Simulation summary

Task: estimate the r2SCAN result for Cu2Zn7 in P-31m.
Answer: plasma frequency 8.56 eV, rms Fermi velocity 12.1 ×10⁵ m/s, resistivity times mean free path 9.04 ×10⁻¹⁶ Ω m², lowest plasma frequency 8.55 eV, highest plasma frequency 8.57 eV and resistivity times mean free path along best axis 8.89 ×10⁻¹⁶ Ω m²